First-principles data

Within r²SCAN, an H atom (neighbours In at 1.97 Å (which has 4 O), In at 2.01 Å (5 O), In at 2.40 Å (5 O); nearest O at 2.60 and 2.66 Å) at an O vacancy holding one H (charge -1; as H on metal; the missing O was bonded to 4 In; nearest metals In at 2.0 Å, In at 2.3 Å, In at 2.3 Å, In at 2.3 Å and In at 3.6 Å) in a-InGaO (In:Ga = 3:1) (remark: such values missed their lab check, which had only other elements; a learned potential made the glass; it may ionize in a larger cell; metals trap two of the electrons, and in HSE06 such forms are almost never as stable as charge +1) is found to have a ²H quadrupole coupling constant C_Q of 0.025 MHz and an asymmetry η_Q of the quadrupole coupling tensor of 0.60.
An H atom (neighbours Zn at 1.72 Å (which has 4 O), Zn at 1.81 Å (4 O); nearest O at 2.57 and 2.65 Å; H at 1.59 Å) at two interstitial H from a split H2 (charge 0; as one H on metal and a hydroxyl; the metals nearest to either H are Zn at 1.7 Å, Zn at 1.8 Å, Zn at 2.2 Å, In at 2.6 Å and In at 2.8 Å) in amorphous indium gallium zinc oxide with an atomic ratio of In:Ga:Zn = 2:1:3 was studied in HSE06 on r2SCAN geometries (remark: such values missed their lab check, which had only other elements; a learned potential made the glass), where its ²H quadrupole coupling constant C_Q equals 0.049 MHz and its asymmetry η_Q of the quadrupole coupling tensor equals 0.35.